Simulation summary

Calculations on BaHfPb2O6 [P4mm] with SevenNet-l3i5 (machine-learned potential) (remark: doubtful: it relaxed to a cell whose proportions differ from the given one's by over 8%) yield an E_f of -2.11 eV per atom.